DFT results

compound, case, functional, remark, vertical absorption energy for exciting an electron from the defect at charge -1 to the conduction band [eV]
monoclinic hafnium oxide, "hafnium-site zirconium, N↑ − N↓ equivalent to 0 μB at q = 0 and 1 μB at q = -1", HSE, such energies were too low in their lab check, 1.02